Relaxed structures from a DFT study of Os on Nb's site at the 1/2⟨111⟩ screw dislocation in Nb (Im-3m)

They can include metastable forms and reference structures, such as a clean host or a free molecule. Learned potentials proposed many of the starting structures, and made any amorphous part.

The defect in the dipole's cell (Nb404Os), relaxed in PBEsol with the first 222 atoms held:
405
Lattice="20.0833 -20.8592 1.4861 20.0833 20.8592 -1.4861 0 0 8.5031" pbc="T T T"
Nb 20.99 17.399 -1.175
Nb 11.526 10.426 -0.655
Nb 15.645 8.146 -0.403
Nb 15.648 12.7 -0.422
Nb 23.69 12.772 -0.394
Nb 19.711 10.424 -0.332
Nb 19.703 15.042 -0.294
Nb 15.62 3.591 -0.241
Nb 6.013 5.881 -0.106
Nb 19.572 19.676 -0.13
Nb 15.473 -1.025 0.122
Nb 10.142 3.651 0.221
Nb 10.147 8.156 0.206
Nb 4.822 -1.022 0.353
Nb 26.31 12.783 0.428
Nb 14.277 5.873 0.534
Nb 14.278 10.423 0.451
Nb 11.457 -8.085 0.644
Nb 11.462 -3.385 0.558
Nb 18.362 8.129 0.621
Nb 18.365 12.718 0.604
Nb 22.359 15.099 0.624
Nb 8.775 1.329 0.714
Nb 4.669 3.598 0.686
Nb 18.322 17.317 0.713
Nb 7.535 -5.726 0.917
Nb 14.212 1.311 0.86
Nb 8.76 5.883 1.038
Nb 18.024 -5.757 1.225
Nb 3.562 -3.392 1.203
Nb 7.447 -1.036 1.178
Nb 18.022 -15.104 1.255
Nb 22.016 -12.722 1.275
Nb 18.009 -10.43 1.293
Nb 14.088 -3.372 1.294
Nb 12.903 8.155 1.34
Nb 26.103 -10.428 1.428
Nb 14.072 -8.076 1.438
Nb 3.401 1.272 1.47
Nb 12.898 3.611 1.486
Nb 17.011 10.423 1.508
Nb 24.991 15.132 1.475
Nb 17.003 5.857 1.586
Nb 21.047 12.747 1.558
Nb 17.01 14.989 1.551
Nb 10.148 -5.739 1.67
Nb 10.145 -1.034 1.655
Nb 20.99 17.399 1.659
Nb 7.389 3.617 1.793
Nb 20.809 -19.681 2.008
Nb 6.207 -3.37 2.03
Nb 16.736 -3.391 2.119
Nb 12.847 -1.041 2.131
Nb 20.678 -15.047 2.173
Nb 20.67 -10.429 2.211
Nb 11.53 5.879 2.225
Nb 11.526 10.426 2.18
Nb 16.691 -12.777 2.273
Nb 24.733 -12.705 2.3
Nb 16.692 -8.084 2.259
Nb 2.158 -1.094 2.29
Nb 12.761 -5.727 2.421
Nb 6.077 1.315 2.434
Nb 15.645 8.146 2.431
Nb 15.648 12.7 2.413
Nb 23.69 12.772 2.44
Nb 28.855 -10.43 2.534
Nb 19.711 10.424 2.502
Nb 19.703 15.042 2.541
Nb 11.511 1.324 2.578
Nb 15.62 3.591 2.593
Nb 8.84 -8.084 2.707
Nb 6.013 5.881 2.729
Nb 19.572 19.676 2.705
Nb 8.831 -3.384 2.768
Nb 15.473 -1.025 2.956
Nb 10.147 8.156 3.04
Nb 19.392 -17.403 3.054
Nb 19.336 -8.107 3.14
Nb 10.142 3.651 3.055
Nb 23.371 -14.994 3.162
Nb 19.334 -12.752 3.156
Nb 23.37 -10.428 3.205
Nb 15.388 -5.726 3.211
Nb 4.822 -1.022 3.187
Nb 15.38 -10.431 3.275
Nb 14.278 10.423 3.285
Nb 26.31 12.783 3.262
Nb 27.473 -12.699 3.39
Nb 11.462 -3.385 3.392
Nb 14.277 5.873 3.369
Nb 18.365 12.718 3.439
Nb 11.457 -8.085 3.478
Nb 8.775 1.329 3.548
Nb 4.669 3.598 3.52
Nb 18.362 8.129 3.456
Nb 22.359 15.099 3.459
Nb 18.322 17.317 3.547
Nb 14.212 1.311 3.694
Nb 7.535 -5.726 3.752
Nb 8.76 5.883 3.872
Nb 22.059 -17.322 4
Nb 3.562 -3.392 4.038
Nb 7.447 -1.036 4.012
Nb 18.022 -15.104 4.089
Nb 22.016 -12.722 4.109
Nb 18.009 -10.43 4.128
Nb 18.024 -5.757 4.059
Nb 14.088 -3.372 4.128
Nb 12.903 8.155 4.175
Nb 26.103 -10.428 4.262
Nb 14.072 -8.076 4.272
Nb 3.401 1.272 4.305
Nb 12.898 3.611 4.321
Nb 17.011 10.423 4.342
Nb 24.991 15.132 4.309
Nb 17.003 5.857 4.421
Nb 21.047 12.747 4.392
Nb 17.01 14.989 4.386
Nb 10.148 -5.739 4.504
Nb 10.145 -1.034 4.489
Nb 20.99 17.399 4.494
Nb 7.389 3.617 4.627
Nb 20.809 -19.681 4.843
Nb 6.207 -3.37 4.864
Nb 20.678 -15.047 5.007
Nb 20.67 -10.429 5.046
Nb 16.736 -3.391 4.953
Nb 12.847 -1.041 4.966
Nb 11.526 10.426 5.014
Nb 16.691 -12.777 5.107
Nb 24.733 -12.705 5.135
Nb 16.692 -8.084 5.093
Nb 2.158 -1.094 5.124
Nb 11.53 5.879 5.059
Nb 15.648 12.7 5.247
Nb 12.761 -5.727 5.255
Nb 6.077 1.315 5.268
Nb 15.645 8.146 5.265
Nb 19.711 10.424 5.336
Nb 23.69 12.772 5.275
Nb 28.855 -10.43 5.368
Nb 11.511 1.324 5.412
Nb 15.62 3.591 5.428
Nb 19.703 15.042 5.375
Nb 8.84 -8.084 5.541
Nb 19.572 19.676 5.539
Nb 8.831 -3.384 5.602
Nb 6.013 5.881 5.563
Nb 15.473 -1.025 5.79
Nb 19.392 -17.404 5.888
Nb 10.142 3.651 5.89
Nb 10.147 8.156 5.874
Nb 23.371 -14.994 5.996
Nb 19.334 -12.752 5.99
Nb 23.37 -10.427 6.039
Nb 19.336 -8.107 5.975
Nb 15.388 -5.726 6.045
Nb 4.822 -1.022 6.022
Nb 15.38 -10.431 6.11
Nb 14.278 10.423 6.12
Nb 26.31 12.783 6.096
Nb 27.473 -12.699 6.225
Nb 11.462 -3.385 6.226
Nb 14.277 5.873 6.203
Nb 11.457 -8.085 6.313
Nb 18.362 8.129 6.29
Nb 18.365 12.718 6.273
Nb 22.359 15.099 6.293
Nb 8.775 1.329 6.382
Nb 4.669 3.598 6.355
Nb 18.322 17.317 6.382
Nb 14.212 1.311 6.529
Nb 7.535 -5.726 6.586
Nb 8.76 5.883 6.706
Nb 22.059 -17.322 6.834
Nb 7.447 -1.036 6.847
Nb 18.022 -15.104 6.923
Nb 22.016 -12.722 6.943
Nb 18.024 -5.757 6.894
Nb 3.562 -3.392 6.872
Nb 18.009 -10.43 6.962
Nb 14.088 -3.372 6.962
Nb 12.903 8.155 7.009
Nb 26.103 -10.428 7.097
Nb 14.072 -8.075 7.106
Nb 3.401 1.272 7.139
Nb 24.991 15.132 7.143
Nb 12.898 3.611 7.155
Nb 17.011 10.423 7.177
Nb 21.047 12.747 7.226
Nb 17.01 14.989 7.22
Nb 10.148 -5.739 7.339
Nb 10.145 -1.034 7.324
Nb 17.003 5.857 7.255
Nb 7.389 3.617 7.461
Nb 20.809 -19.681 7.677
Nb 6.207 -3.37 7.699
Nb 20.678 -15.047 7.841
Nb 16.736 -3.391 7.787
Nb 12.847 -1.041 7.8
Nb 16.691 -12.777 7.942
Nb 20.67 -10.429 7.88
Nb 16.692 -8.084 7.927
Nb 11.53 5.879 7.894
Nb 24.733 -12.705 7.969
Nb 2.158 -1.094 7.958
Nb 12.761 -5.727 8.089
Nb 6.077 1.315 8.103
Nb 28.855 -10.43 8.202
Nb 11.511 1.324 8.247
Nb 8.84 -8.084 8.375
Nb 8.831 -3.384 8.437
Nb 19.392 -17.403 8.723
Nb 23.371 -14.994 8.831
Nb 19.334 -12.752 8.824
Nb 19.336 -8.107 8.809
Nb 15.38 -10.431 8.944
Nb 23.37 -10.427 8.874
Nb 15.388 -5.726 8.88
Nb 27.473 -12.699 9.059
Nb 22.059 -17.322 9.669
Nb 27.618 10.421 -0.591
Nb 23.691 8.077 -0.38
Nb 19.7 5.806 -0.262
Nb 19.572 1.176 -0.069
Nb 34.168 3.361 -0.144
Nb 30.158 1.04 0.248
Nb 30.227 5.719 0.22
Nb 27.484 -3.594 0.375
Nb 36.977 -1.277 0.41
Nb 26.31 8.064 0.448
Nb 26.305 3.341 0.579
Nb 22.373 10.425 0.587
Nb 32.922 1.035 0.703
Nb 36.818 3.386 0.678
Nb 22.358 5.753 0.655
Nb 31.62 -5.886 0.837
Nb 22.25 1.092 0.849
Nb 18.317 3.533 0.762
Nb 26.189 -1.266 0.978
Nb 18.142 -1.096 1.013
Nb 32.84 5.714 0.967
Nb 22.076 -3.534 1.11
Nb 35.709 -3.6 1.192
Nb 31.592 -1.317 1.157
Nb 28.926 8.066 1.24
Nb 22.02 -8.133 1.258
Nb 26.104 -5.869 1.339
Nb 28.909 3.373 1.339
Nb 12.907 12.696 1.322
Nb 25.004 10.425 1.44
Nb 14.07 -12.792 1.453
Nb 35.554 1.016 1.531
Nb 24.989 5.721 1.507
Nb 21.045 8.102 1.573
Nb 10.148 -10.436 1.684
Nb 30.232 -8.159 1.671
Nb 30.243 -3.664 1.659
Nb 24.913 1.035 1.746
Nb 20.99 3.451 1.7
Nb 16.893 1.267 1.821
Nb 20.822 -1.18 1.937
Nb 34.368 -5.882 1.983
Nb 31.539 3.369 1.956
Nb 31.542 8.076 2.01
Nb 20.685 -5.811 2.138
Nb 24.771 -3.586 2.107
Nb 28.883 -1.345 2.118
Nb 27.618 10.422 2.243
Nb 24.737 -8.149 2.28
Nb 34.3 -1.317 2.28
Nb 27.618 5.7 2.299
Nb 38.223 1.088 2.424
Nb 12.764 -10.434 2.472
Nb 28.849 -5.88 2.483
Nb 27.559 1.029 2.513
Nb 23.69 8.078 2.457
Nb 23.653 3.386 2.592
Nb 19.7 5.807 2.572
Nb 34.174 3.364 2.689
Nb 19.571 1.176 2.763
Nb 32.991 -3.62 2.918
Nb 23.508 -1.262 2.876
Nb 19.402 -3.457 3.005
Nb 23.381 -5.858 3.122
Nb 30.229 1.025 3.077
Nb 30.236 5.731 3.061
Nb 15.387 -15.14 3.241
Nb 27.482 -3.61 3.215
Nb 36.981 -1.278 3.244
Nb 26.311 8.066 3.28
Nb 27.477 -8.156 3.37
Nb 26.296 3.353 3.424
Nb 22.373 10.425 3.421
Nb 32.937 1.034 3.539
Nb 36.821 3.387 3.512
Nb 22.358 5.75 3.488
Nb 18.316 3.532 3.595
Nb 31.623 -5.889 3.673
Nb 22.242 1.089 3.689
Nb 26.185 -1.295 3.834
Nb 18.142 -1.095 3.846
Nb 32.844 5.716 3.801
Nb 22.075 -3.531 3.94
Nb 35.71 -3.601 4.027
Nb 31.606 -1.333 3.997
Nb 22.019 -8.134 4.092
Nb 28.923 8.069 4.076
Nb 26.107 -5.872 4.173
Nb 28.911 3.358 4.171
Nb 12.907 12.696 4.157
Nb 14.071 -12.791 4.288
Nb 24.991 5.721 4.34
Nb 25.004 10.424 4.275
Nb 35.561 1.017 4.364
Nb 21.045 8.102 4.409
Nb 10.149 -10.436 4.518
Nb 30.233 -8.161 4.506
Nb 30.239 -3.658 4.492
Nb 20.988 3.452 4.534
Nb 24.922 1.027 4.584
Nb 16.892 1.267 4.655
Nb 34.37 -5.886 4.818
Nb 20.817 -1.183 4.772
Nb 31.545 3.379 4.791
Nb 31.54 8.075 4.846
Nb 24.767 -3.594 4.935
Nb 28.872 -1.316 4.941
Nb 20.686 -5.81 4.973
Nb 24.737 -8.148 5.116
Nb 34.301 -1.32 5.117
Nb 27.619 5.703 5.137
Nb 27.619 10.421 5.078
Nb 12.764 -10.433 5.307
Nb 28.851 -5.881 5.319
Nb 38.222 1.088 5.259
Nb 23.689 8.079 5.291
Nb 23.648 3.379 5.426
Nb 19.699 5.806 5.406
Nb 27.55 1.02 5.487
Nb 34.172 3.365 5.524
Nb 19.571 1.175 5.596
Nb 23.508 -1.259 5.715
Nb 32.988 -3.62 5.755
Nb 19.4 -3.457 5.84
Nb 30.254 1.03 5.906
Nb 30.231 5.725 5.889
Nb 23.381 -5.859 5.958
Nb 27.488 -3.598 6.049
Nb 15.388 -15.139 6.077
Nb 36.978 -1.278 6.079
Nb 26.31 8.06 6.116
Nb 27.478 -8.155 6.205
Nb 26.284 3.358 6.261
Nb 36.819 3.388 6.347
Nb 22.359 5.749 6.324
Nb 22.374 10.424 6.255
Nb 32.942 1.034 6.371
Nb 18.316 3.533 6.431
Nb 31.619 -5.881 6.506
Nb 22.238 1.09 6.52
Nb 32.841 5.717 6.636
Nb 26.171 -1.298 6.667
Nb 18.141 -1.095 6.682
Nb 22.08 -3.532 6.776
Nb 31.585 -1.329 6.837
Nb 22.021 -8.132 6.926
Nb 35.709 -3.601 6.862
Nb 28.926 8.07 6.907
Nb 26.106 -5.866 7.008
Nb 28.89 3.345 7.026
Nb 12.907 12.696 6.991
Nb 14.071 -12.79 7.123
Nb 25.005 10.425 7.109
Nb 35.558 1.017 7.2
Nb 24.992 5.711 7.179
Nb 21.045 8.102 7.242
Nb 30.233 -8.157 7.34
Nb 30.23 -3.645 7.327
Nb 10.149 -10.435 7.353
Nb 24.934 1.027 7.429
Nb 20.986 3.45 7.368
Nb 16.892 1.267 7.489
Nb 20.817 -1.182 7.605
Nb 31.535 3.372 7.629
Nb 34.367 -5.882 7.652
Nb 31.538 8.074 7.681
Nb 20.686 -5.809 7.807
Nb 24.774 -3.578 7.777
Nb 28.824 -1.256 7.77
Nb 24.738 -8.147 7.95
Nb 34.295 -1.316 7.952
Nb 27.616 5.709 7.97
Nb 12.764 -10.434 8.141
Nb 38.222 1.089 8.093
Nb 28.85 -5.875 8.151
Os 27.494 1.068 8.252
Nb 23.644 3.387 8.26
Nb 23.501 -1.26 8.548
Nb 32.985 -3.615 8.586
Nb 19.4 -3.456 8.674
Nb 23.382 -5.855 8.79
Nb 15.387 -15.139 8.911
Nb 27.477 -8.155 9.038

The defect in the dipole's cell (Nb404Os), relaxed in PBEsol with the first 222 atoms held:
405
Lattice="20.0833 -20.8592 1.4861 20.0833 20.8592 -1.4861 0 0 8.5031" pbc="T T T"
Nb 20.99 17.399 -1.175
Nb 27.617 10.427 -0.593
Nb 15.645 8.146 -0.403
Nb 23.69 12.772 -0.394
Nb 19.699 5.807 -0.261
Nb 19.711 10.424 -0.332
Nb 19.703 15.042 -0.294
Nb 15.62 3.591 -0.241
Nb 6.013 5.881 -0.106
Nb 15.473 -1.025 0.122
Nb 10.142 3.651 0.221
Nb 10.147 8.156 0.206
Nb 4.822 -1.022 0.353
Nb 26.31 12.783 0.428
Nb 14.277 5.873 0.534
Nb 11.457 -8.085 0.644
Nb 11.462 -3.385 0.558
Nb 18.362 8.129 0.621
Nb 22.372 10.425 0.586
Nb 18.365 12.718 0.604
Nb 22.359 15.099 0.624
Nb 8.775 1.329 0.714
Nb 4.669 3.598 0.686
Nb 18.316 3.533 0.764
Nb 7.535 -5.726 0.917
Nb 14.212 1.311 0.86
Nb 8.76 5.883 1.038
Nb 18.024 -5.757 1.225
Nb 3.562 -3.392 1.203
Nb 7.447 -1.036 1.178
Nb 18.022 -15.104 1.255
Nb 22.016 -12.722 1.275
Nb 18.009 -10.43 1.293
Nb 14.088 -3.372 1.294
Nb 12.903 8.155 1.34
Nb 14.072 -8.076 1.438
Nb 25.001 10.426 1.438
Nb 3.401 1.272 1.47
Nb 12.898 3.611 1.486
Nb 17.011 10.423 1.508
Nb 24.991 15.132 1.475
Nb 17.003 5.857 1.586
Nb 21.045 8.102 1.573
Nb 21.047 12.747 1.558
Nb 10.149 -10.432 1.682
Nb 10.148 -5.739 1.67
Nb 10.145 -1.034 1.655
Nb 20.99 17.399 1.659
Nb 16.892 1.268 1.823
Nb 7.389 3.617 1.793
Nb 20.809 -19.681 2.008
Nb 6.207 -3.37 2.03
Nb 16.736 -3.391 2.119
Nb 12.847 -1.041 2.131
Nb 20.678 -15.047 2.173
Nb 20.67 -10.429 2.211
Nb 11.53 5.879 2.225
Nb 27.617 10.427 2.242
Nb 16.691 -12.777 2.273
Nb 24.733 -12.705 2.3
Nb 16.692 -8.084 2.259
Nb 2.158 -1.094 2.29
Nb 12.761 -5.727 2.421
Nb 6.077 1.315 2.434
Nb 15.645 8.146 2.431
Nb 23.69 12.772 2.44
Nb 12.764 -10.432 2.472
Nb 19.711 10.424 2.502
Nb 19.703 15.042 2.541
Nb 11.511 1.324 2.578
Nb 15.62 3.591 2.593
Nb 19.699 5.807 2.573
Nb 8.84 -8.084 2.707
Nb 6.013 5.881 2.729
Nb 8.831 -3.384 2.768
Nb 15.473 -1.025 2.956
Nb 10.147 8.156 3.04
Nb 19.392 -17.403 3.054
Nb 19.336 -8.107 3.14
Nb 10.142 3.651 3.055
Nb 23.371 -14.994 3.162
Nb 19.334 -12.752 3.156
Nb 15.388 -5.726 3.211
Nb 4.822 -1.022 3.187
Nb 15.38 -10.431 3.275
Nb 26.31 12.783 3.262
Nb 27.473 -12.699 3.39
Nb 11.462 -3.385 3.392
Nb 14.277 5.873 3.369
Nb 22.372 10.425 3.42
Nb 18.365 12.718 3.439
Nb 11.457 -8.085 3.478
Nb 8.775 1.329 3.548
Nb 4.669 3.598 3.52
Nb 18.362 8.129 3.456
Nb 22.359 15.099 3.459
Nb 18.316 3.533 3.599
Nb 14.212 1.311 3.694
Nb 7.535 -5.726 3.752
Nb 8.76 5.883 3.872
Nb 22.059 -17.322 4
Nb 3.562 -3.392 4.038
Nb 7.447 -1.036 4.012
Nb 18.022 -15.104 4.089
Nb 22.016 -12.722 4.109
Nb 18.009 -10.43 4.128
Nb 18.024 -5.757 4.059
Nb 14.088 -3.372 4.128
Nb 12.903 8.155 4.175
Nb 14.072 -8.076 4.272
Nb 3.401 1.272 4.305
Nb 12.898 3.611 4.321
Nb 17.011 10.423 4.342
Nb 25.001 10.426 4.272
Nb 24.991 15.132 4.309
Nb 17.003 5.857 4.421
Nb 21.044 8.102 4.407
Nb 21.047 12.747 4.392
Nb 10.149 -10.432 4.517
Nb 10.148 -5.739 4.504
Nb 10.145 -1.034 4.489
Nb 20.99 17.399 4.494
Nb 7.389 3.617 4.627
Nb 16.892 1.268 4.657
Nb 20.809 -19.681 4.843
Nb 6.207 -3.37 4.864
Nb 20.678 -15.047 5.007
Nb 20.67 -10.429 5.046
Nb 16.736 -3.391 4.953
Nb 12.847 -1.041 4.966
Nb 16.691 -12.777 5.107
Nb 24.733 -12.705 5.135
Nb 16.692 -8.084 5.093
Nb 2.158 -1.094 5.124
Nb 11.53 5.879 5.059
Nb 27.617 10.427 5.076
Nb 12.764 -10.432 5.306
Nb 12.761 -5.727 5.255
Nb 6.077 1.315 5.268
Nb 15.645 8.146 5.265
Nb 19.711 10.424 5.336
Nb 23.69 12.772 5.275
Nb 11.511 1.324 5.412
Nb 15.62 3.591 5.428
Nb 19.699 5.807 5.407
Nb 19.703 15.042 5.375
Nb 8.84 -8.084 5.541
Nb 8.831 -3.384 5.602
Nb 6.013 5.881 5.563
Nb 15.473 -1.025 5.79
Nb 19.392 -17.404 5.888
Nb 10.142 3.651 5.89
Nb 10.147 8.156 5.874
Nb 23.371 -14.994 5.996
Nb 19.334 -12.752 5.99
Nb 19.336 -8.107 5.975
Nb 15.388 -5.726 6.045
Nb 4.822 -1.022 6.022
Nb 15.38 -10.431 6.11
Nb 26.31 12.783 6.096
Nb 27.473 -12.699 6.225
Nb 11.462 -3.385 6.226
Nb 14.277 5.873 6.203
Nb 11.457 -8.085 6.313
Nb 18.362 8.129 6.29
Nb 22.372 10.425 6.254
Nb 18.365 12.718 6.273
Nb 22.359 15.099 6.293
Nb 8.775 1.329 6.382
Nb 18.316 3.533 6.433
Nb 4.669 3.598 6.355
Nb 14.212 1.311 6.529
Nb 7.535 -5.726 6.586
Nb 8.76 5.883 6.706
Nb 22.059 -17.322 6.834
Nb 7.447 -1.036 6.847
Nb 18.022 -15.104 6.923
Nb 22.016 -12.722 6.943
Nb 18.024 -5.757 6.894
Nb 3.562 -3.392 6.872
Nb 18.009 -10.43 6.962
Nb 14.088 -3.372 6.962
Nb 12.903 8.155 7.009
Nb 14.072 -8.075 7.106
Nb 3.401 1.272 7.139
Nb 25.001 10.426 7.107
Nb 24.991 15.132 7.143
Nb 12.898 3.611 7.155
Nb 21.045 8.102 7.242
Nb 17.011 10.423 7.177
Nb 21.047 12.747 7.226
Nb 10.148 -5.739 7.339
Nb 10.145 -1.034 7.324
Nb 17.003 5.857 7.255
Nb 10.149 -10.432 7.351
Nb 16.892 1.268 7.491
Nb 7.389 3.617 7.461
Nb 20.809 -19.681 7.677
Nb 6.207 -3.37 7.699
Nb 20.678 -15.047 7.841
Nb 16.736 -3.391 7.787
Nb 12.847 -1.041 7.8
Nb 16.691 -12.777 7.942
Nb 20.67 -10.429 7.88
Nb 16.692 -8.084 7.927
Nb 11.53 5.879 7.894
Nb 24.733 -12.705 7.969
Nb 2.158 -1.094 7.958
Nb 12.764 -10.432 8.14
Nb 12.761 -5.727 8.089
Nb 6.077 1.315 8.103
Nb 11.511 1.324 8.247
Nb 8.84 -8.084 8.375
Nb 8.831 -3.384 8.437
Nb 19.392 -17.403 8.723
Nb 23.371 -14.994 8.831
Nb 19.334 -12.752 8.824
Nb 19.336 -8.107 8.809
Nb 15.38 -10.431 8.944
Nb 15.388 -5.726 8.88
Nb 27.473 -12.699 9.059
Nb 22.059 -17.322 9.669
Nb 11.526 10.428 -0.657
Nb 23.689 8.08 -0.379
Nb 15.648 12.704 -0.426
Nb 23.648 3.385 -0.237
Nb 34.169 3.359 -0.152
Nb 19.575 1.176 -0.068
Nb 19.571 19.676 -0.128
Nb 30.209 0.995 0.249
Nb 30.236 5.723 0.215
Nb 27.498 -3.573 0.366
Nb 36.976 -1.277 0.407
Nb 26.31 8.071 0.444
Nb 14.277 10.427 0.449
Nb 26.291 3.371 0.59
Nb 32.92 1.028 0.7
Nb 36.817 3.383 0.676
Nb 22.357 5.753 0.655
Nb 18.321 17.319 0.712
Nb 31.619 -5.881 0.827
Nb 22.252 1.087 0.862
Nb 26.173 -1.313 1.035
Nb 18.143 -1.094 1.016
Nb 32.846 5.719 0.961
Nb 22.078 -3.532 1.116
Nb 31.577 -1.345 1.13
Nb 35.706 -3.594 1.188
Nb 28.925 8.076 1.237
Nb 22.02 -8.132 1.258
Nb 26.113 -5.876 1.342
Nb 28.918 3.368 1.331
Nb 12.908 12.695 1.318
Nb 26.103 -10.428 1.427
Nb 14.072 -12.79 1.451
Nb 35.554 1.013 1.526
Nb 24.993 5.721 1.508
Nb 17.006 14.994 1.548
Nb 30.232 -8.155 1.666
Nb 30.243 -3.665 1.66
Nb 20.99 3.451 1.706
Nb 24.919 1.023 1.761
Nb 20.816 -1.182 1.946
Nb 34.363 -5.877 1.976
Nb 31.548 3.374 1.953
Nb 31.542 8.077 2.007
Nb 20.687 -5.81 2.14
Nb 24.777 -3.59 2.122
Nb 28.855 -1.316 2.064
Nb 11.526 10.425 2.176
Nb 24.738 -8.149 2.282
Nb 34.296 -1.316 2.276
Nb 27.621 5.719 2.296
Nb 38.221 1.088 2.424
Nb 15.651 12.702 2.408
Nb 28.853 -10.429 2.531
Nb 28.851 -5.879 2.48
Nb 23.69 8.079 2.455
Nb 27.536 1.045 2.578
Nb 23.643 3.389 2.598
Nb 34.168 3.36 2.68
Nb 19.571 19.676 2.706
Nb 19.571 1.176 2.767
Nb 32.984 -3.614 2.903
Nb 23.492 -1.27 2.901
Nb 19.398 -3.457 3.007
Nb 30.236 5.73 3.049
Nb 23.384 -5.858 3.124
Nb 30.214 1.01 3.09
Nb 15.389 -15.141 3.239
Nb 23.37 -10.426 3.205
Nb 27.496 -3.602 3.219
Nb 36.977 -1.276 3.242
Nb 26.311 8.072 3.279
Nb 14.278 10.426 3.285
Nb 27.481 -8.157 3.371
Nb 26.289 3.374 3.427
Nb 32.929 1.029 3.533
Nb 36.818 3.384 3.51
Nb 22.355 5.752 3.49
Nb 18.32 17.318 3.548
Nb 31.622 -5.892 3.666
Nb 22.247 1.088 3.698
Nb 32.847 5.719 3.796
Nb 26.19 -1.313 3.868
Nb 18.14 -1.094 3.851
Nb 35.708 -3.598 4.021
Nb 22.073 -3.535 3.953
Nb 31.575 -1.337 3.973
Nb 22.02 -8.131 4.094
Nb 28.926 8.075 4.072
Nb 12.908 12.697 4.15
Nb 26.108 -5.88 4.171
Nb 28.923 3.375 4.171
Nb 14.072 -12.789 4.285
Nb 26.103 -10.427 4.263
Nb 24.992 5.723 4.339
Nb 35.552 1.014 4.362
Nb 17.006 14.993 4.383
Nb 30.236 -8.163 4.502
Nb 30.241 -3.652 4.491
Nb 20.988 3.449 4.542
Nb 24.914 1.019 4.598
Nb 34.365 -5.881 4.813
Nb 20.815 -1.183 4.78
Nb 31.551 3.373 4.782
Nb 31.543 8.077 4.842
Nb 20.687 -5.809 4.975
Nb 24.774 -3.587 4.955
Nb 11.527 10.426 5.012
Nb 24.74 -8.148 5.116
Nb 28.871 -1.351 5.072
Nb 34.297 -1.318 5.104
Nb 27.624 5.716 5.134
Nb 15.649 12.702 5.243
Nb 28.859 -5.877 5.317
Nb 38.221 1.088 5.259
Nb 23.69 8.077 5.29
Nb 28.855 -10.428 5.367
Nb 27.525 1.054 5.405
Nb 23.647 3.383 5.435
Nb 34.169 3.361 5.517
Nb 19.57 19.676 5.541
Nb 19.571 1.176 5.602
Nb 32.978 -3.615 5.742
Nb 23.5 -1.268 5.729
Nb 19.396 -3.457 5.843
Nb 30.208 1.014 5.931
Nb 30.238 5.725 5.883
Nb 23.372 -10.424 6.04
Nb 23.389 -5.856 5.961
Nb 15.389 -15.141 6.073
Nb 27.489 -3.617 6.053
Nb 36.977 -1.276 6.078
Nb 26.312 8.069 6.113
Nb 14.279 10.423 6.118
Nb 27.482 -8.152 6.208
Nb 26.296 3.365 6.266
Nb 36.817 3.384 6.344
Nb 22.358 5.751 6.324
Nb 32.922 1.022 6.367
Nb 18.319 17.318 6.382
Nb 31.623 -5.892 6.501
Nb 22.248 1.083 6.532
Nb 32.846 5.718 6.631
Nb 26.216 -1.325 6.72
Nb 18.141 -1.094 6.685
Nb 22.074 -3.532 6.782
Nb 31.565 -1.335 6.814
Nb 22.021 -8.131 6.927
Nb 35.702 -3.595 6.855
Nb 28.926 8.076 6.906
Nb 26.115 -5.869 7.013
Nb 28.923 3.364 7.012
Nb 12.906 12.7 6.986
Nb 14.072 -12.79 7.119
Nb 26.104 -10.425 7.097
Nb 35.551 1.014 7.196
Nb 24.995 5.716 7.174
Nb 17.007 14.993 7.217
Nb 30.236 -8.158 7.337
Nb 30.211 -3.602 7.328
Nb 24.93 1.016 7.435
Nb 20.991 3.45 7.375
Nb 34.364 -5.881 7.645
Nb 20.819 -1.183 7.616
Nb 31.548 3.366 7.623
Nb 31.541 8.077 7.675
Nb 20.688 -5.809 7.809
Nb 24.772 -3.59 7.79
Os 28.84 -1.365 7.829
Nb 34.29 -1.315 7.938
Nb 24.74 -8.145 7.95
Nb 27.622 5.718 7.968
Nb 28.857 -5.866 8.148
Nb 38.22 1.088 8.093
Nb 28.855 -10.426 8.201
Nb 27.573 0.979 8.248
Nb 32.978 -3.61 8.567
Nb 23.506 -1.27 8.562
Nb 19.399 -3.458 8.676
Nb 23.387 -5.859 8.798
Nb 15.388 -15.141 8.907
Nb 23.371 -10.427 8.874
Nb 27.477 -8.154 9.04
